Computed values

## ordered PbSe0.8Te0.2 (space group Immm)
PET-OMat-S (machine-learned potential) results
enthalpy of formation: -0.53 eV per atom

## Y3Ag2In (space group P4/mmm), (101) surface, 6.8 Å film
HSE06 hybrid DFT results
density of electronic states g(E) within roughly 0.2 eV on either side of the Fermi level: 0.521 states/eV per atom

## Sr3Cu2O7 (space group I4/mmm), Sr-site Ba (9-fold site), 1 in 12
HSE06 hybrid DFT results
density of electronic states g(E) within roughly 0.4 eV on either side of the Fermi level: 0.147 states/eV per atom

## ordered MoTe1.5S0.5 (space group Cm)
rev-vdW-DF2 results
atomic volume: 24.0 Å³ per atom

## V2CdCl6 (space group C2/m)
r²SCAN+rVV10 results
remark: not the ground state
lattice parameter a: 13.20 Å
length of lattice vector b: 3.678 Å
c: 8.621 Å

## AuCr4GaS8 (space group F-43m)
DFT (PBEsol) results
remark: not the ground state
density of electronic states g(E) within roughly 0.4 eV on either side of the Fermi level: 0.271 states/eV per atom
near-EF spin polarization: 73.22 %
maximum site-projected spin moment: 2.716 μB

## AcIrCoO6 (space group P312), neutral F interstitial, 27-atom cell
DFT (PBEsol) results
remark: doubtful: the average over energy may be far from the value at the Fermi level itself, and can even change the other way
density of electronic states g(E) within roughly 0.4 eV on either side of the Fermi level: 0.684 states/eV per atom

## CoNi3Cu4 (space group P-4m2), neutral Ni-site vacancy (next to 2 Co, 8 Cu and 2 Ni), 32-atom cell
DFT (PBEsol) results
density of electronic states g(E) within roughly 0.4 eV on either side of the Fermi level: 1.081 states/eV per atom
near-EF spin polarization: -53.86 %
net spin magnetisation per cell: 10.65 μB
maximum site-projected spin moment: 1.627 μB

## Ba2TaS2Se2 (space group I4/mmm), neutral Se-site vacancy, 35-atom cell, from the pure elements
r²SCAN+rVV10 results
defect formation energy: 3.58 eV

## B19 TiAu (space group Pmma), (100) surface, 18.4 Å film
r2SCAN meta-GGA results
density of electronic states g(E) within roughly 0.2 eV on either side of the Fermi level: 0.743 states/eV per atom
near-EF spin polarization: 18.01 %
maximum site-projected spin moment: 1.205 μB

## ferroelectric orthorhombic HfO2, Hf-site Y, 6.25% Y
BEEF-vdW results
net spin magnetisation per cell: 0.924 μB
maximum site-projected spin moment: 0.074 μB

## Ca6NiSb2 (space group P-62m), Sb-site Pb, 1 in 12
PET-MAD-S 1.6 (machine-learned potential) results
substitutional energy: 1.20 eV